formula; space group; case; method; remark; result; experimental value
DyMg2Cr3S8; R-3m, no. 166; -; r²SCAN+rVV10; 4f moments left out; magnetization M 0.00 Bohr magnetons per atom; -
Co4Al5Si; C2/m, no. 12; -; r²SCAN; -; ΔEf -0.38 eV per atom; -
ZnPtF6; R-3, no. 148; -; r²SCAN+rVV10; -; "volumetric mass density 6.54 g/cm^3; cohesive energy (E_coh) 3.62 eV per atom"; density = 6.31 g/cm³ (LiSbF6 type, powder)
Sr17Cu18HgP18; P-3m1, no. 164; -; HSE06; -; magnetization M 0.00 Bohr magnetons per atom; -
Bi4GeTe6S; P-3m1, no. 164; -; r²SCAN+rVV10; -; ΔEf -0.26 eV per atom; -
Ca12Fe8Zr8Si3CO48; I-4, no. 82; -; r²SCAN+U; -; "maximum local moment m_max 3.78 Bohr magnetons; saturation magnetization 0.00 T; energy change from FM to the most stable non-FM ordering -14 meV per magnetic atom"; -
B20 RuGe; P213, no. 198; (100) surface plane; r²SCAN; -; vacuum work function 4.60 eV; -
Y2Ge2O7; P-1; -; r²SCAN; -; magnetization M 0.00 Bohr magnetons per atom; -
Zn32PoO16S15; I-4, no. 82; -; r²SCANh; -; "calculated SOC-corrected band gap 1.53 eV; volumetric mass density 5.11 g/cm^3; signed distance to the hull of all other phases (positive above) 89 meV per atom"; -
Cd2OSe; I-42d, no. 122; -; r²SCAN; -; "shear modulus of elasticity 15 GPa; tensile modulus 43 GPa"; -
CaCuGe3; P2/m; -; r²SCAN; -; magnetization M 0.00 Bohr magnetons per atom; -
Mg4ZnO5; I4/m, no. 87; -; r²SCAN+rVV10; -; "shear modulus of elasticity 123 GPa; tensile modulus 300 GPa"; -
Hf2InN; P63/mmc, no. 194; V(In)^0 defect, at the In-rich extreme; r²SCAN; -; ΔEf 2.49 eV; -
BaPd3Cu2; P6/mmm; (21-31) surface; r²SCAN+rVV10; -; surface formation energy 1.53 J/m^2; -
Ni4Ta2O9; Pbcn, no. 60; (100) surface plane; r²SCAN; -; ionization potential 5.72 eV; -
SrCu4Si; Cmmm; -; r²SCAN; -; "shear modulus of elasticity 44 GPa; tensile modulus 116 GPa"; -
YAgTe2; P-421m; (100) surface; r²SCAN; on (100), next to Ag, Te and Y; "dissociative adsorption barrier of gas-phase H2 (r2SCAN) 1.335 eV; DFT-r2SCAN reaction barrier for H2 dissociation from the adsorbed molecular precursor 1.53 eV; TS energy for H2 bond scission calculated with the r2SCAN meta-GGA 1.34 eV; energy of dissociatively adsorbed H2 with adjacent fragments, using the r²SCAN functional 0.96 eV"; -
Sb8Se3S9; P-1, no. 2; -; r²SCAN+rVV10; -; ΔEf -0.31 eV per atom; -
Y17MnZr6O36; P1, no. 1; -; r²SCAN; -; V/N 14.3 A^3/atom; -
Hf2CoCuSn2; I-42d, no. 122; -; r²SCAN; -; ΔEf -0.45 eV per atom; -
Li15AgTa16O48; P-1, no. 2; -; r²SCANh; -; magnetization M 0.00 Bohr magnetons per atom; -
Mo3Zn3N; Fd-3m, no. 227; O(i) defect; GGA-PBEsol; -; "O binding energy (one added atom) 0.42 eV; volume occupied by a single inserted O atom 8.7 Å^3; Δμ_tot of the cell upon incorporation of a single O atom 0.00 Bohr magnetons"; -
AlCrO3; R-3; -; r²SCAN; -; "maximum local moment m_max 2.38 Bohr magnetons; saturation magnetization 0.00 T; energy change from FM to the most stable non-FM ordering -97 meV per magnetic atom"; -
Ti3Si; P42/n, no. 86; (001) surface plane; r²SCAN; -; vacuum work function 4.06 eV; -